crystal & space group & method & result \\
\hline
Al2CdGeAs4 & No. 82 & r²SCAN+rVV10 & atomic volume 23.8 Å³/atom \\
Sc2ON & No. 141 & PBEsol & E_f -2.67 eV per atom \\